DFT results

formula	space group	theory	maximum atomic magnetic moment μ_max [μB]	J_s [T]	magnitude of the spin polarisation P at the Fermi energy [%]
copper rhodium titanium oxide (Cu₂RhTiO₆)	#2	r²SCAN	0.67	0.02	11